Computed values

DFT (PBEsol) gives GeSiO4 (space group No. 44) a V/N of 19.0 Å3/atom.
PBEsol+SOC predicts that KLaSn2O6 (space group No. 123) (biaxial ε_∥ = +1%, (110) plane) has a V/N of 13.5 Å3/atom.
r2SCAN+D3(BJ) gives WSe3 (space group No. 130) (biaxial ε_∥ = -0.5%, (001) plane) a V/N of 28.4 Å3/atom.
DFT (PBEsol) predicts that Co2OS (space group No. 156) has a V/N of 12.1 Å3/atom.